First-principles data

With DFT-HSE06, we obtain for a near-interface C vacancy, SiO2 on the polar faces of 4H SiC, model no. 3 (3.2 Å into the 4H-SiC from interface 2, the C face, (000-1), of 4H-SiC against SiO2, at a site bonded to 4 Si) (remark: one site in one model; a nearby site is lower; a lower state of another sort isn't counted; includes a wider rearrangement of the stack; the carrier is trapped on other atoms nearby; involves a charge that breaks a bond of the interface's own; this method missed its lab check) an effective correlation energy U_eff at charge state 0 of 1.89 eV.